Simulation summary

CsTlTiF6 (space group P3m1), -3% uniaxial strain along [11-20]; revTPSS (remark: doubtful); electron effective mass: 7.18 m0
PbCd3Se4 (space group Cm, #8), under biaxial strain of -1.2% in the (100) plane; PW91 (remark: doubtful: the k-points may have missed a band edge, or a crossing of bands); electron effective mass: 0.31 m0
Sr3HfTi2O9 (space group P4/mmm, #123), P = 7.5 GPa; r2SCAN; electron effective mass: 0.64 m0
zinc metasilicate (space group Cm, #8), ε = +2% along [001], all other strain components zero; PBE+D3; electron effective mass: 0.31 m0